Task: estimate the DFT-r2SCAN result for the (031) surface of Ti18O17N13 (space group Amm2).
Answer: surface formation energy 0.96 J/m^2

Task: estimate the DFT-r2SCAN result for the (01-12) surface of CoOs3Si4 (space group R3).
Answer: surface formation energy 2.06 J/m^2

Task: estimate the DFT-r2SCAN result for BaLaNd<sub>3</sub>Au<sub>4</sub>(001) (space group Pmmn).
Answer: surface formation energy 0.25 J/m^2

Task: estimate the DFT-r2SCAN result for the (110) surface of MgBeSn2P4 (space group I-4).
Answer: surface formation energy 0.86 J/m^2

Q: What does r2SCAN+rVV10 give for the (100) surface of Tl2ZnSiS4 (space group I-4)?
A: The surface formation energy is 0.41 J/m^2.

Task: estimate the DFT-r2SCAN result for Cu<sub>5</sub>Zn<sub>8</sub>(211) (space group I-43m).
Answer: surface formation energy 1.49 J/m^2

Q: What does r2SCAN+rVV10 give for the (21-30) surface of hcp Xe (space group P63/mmc)?
A: The surface formation energy is 0.07 J/m^2.

Q: What does DFT-r2SCAN give for a (001)-oriented CsIrPtSi2 surface (space group I-4m2)?
A: The surface formation energy is 0.32 J/m^2.

Task: estimate the r2SCAN+rVV10 result for TbCuS<sub>2</sub>(011) (space group P2<sub>1</sub>/c).
Answer: surface formation energy 0.84 J/m^2

Task: estimate the DFT-r2SCAN result for Ra<sub>9</sub>Pd<sub>6</sub>O<sub>2</sub>(10-11) (space group R-3).
Answer: surface formation energy 0.41 J/m^2

Q: What does DFT-r2SCAN give for the (211) surface of Sc2AgGa (space group Fm-3m)?
A: The surface formation energy is 1.43 J/m^2.

Q: What does DFT-r2SCAN give for the (110) surface of MnAuSn (space group F-43m)?
A: The surface formation energy is 1.05 J/m^2.

Q: What does DFT-r2SCAN give for Ag<sub>4</sub>ScSn<sub>3</sub>Te<sub>8</sub>(10-14) (space group R-3m)?
A: The surface formation energy is 0.35 J/m^2.

Q: What does DFT-r2SCAN give for a (10-14)-oriented BiAl(BO3)2 surface (space group R-3)?
A: The surface formation energy is 0.63 J/m^2.

Q: What does DFT-r2SCAN give for CaIrIn<sub>4</sub>(012) (space group Pmma)?
A: The surface formation energy is 0.90 J/m^2.

Q: What does DFT-r2SCAN give for Co<sub>3</sub>Ir(10-10) (space group P6<sub>3</sub>/mmc)?
A: The surface formation energy is 2.24 J/m^2.